## Si$_{0.5}$Ge$_{0.5}$(100)-(2×1) with the dangling bond of every dimer atom saturated by one H, surface Ge atom (bonded to H and 2 Ge, and to Cl of the adsorbate; level with the adsorbate-free surface's top heavy atom) beside reacted SOCl2 (split into ClOS (on Si) and Cl (on Ge)), surface coverage 0.82 nm⁻²
r2SCAN+rVV10 results
remark: one random arrangement of the alloy; other products may be lower
Ge-H bond distance: 1.54 angstrom
shortest Ge–Ge bond length: 2.43 angstrom
d$_{max}$(Ge–Ge): 2.44 angstrom
surface–adsorbate Ge–Cl bond length: 2.19 angstrom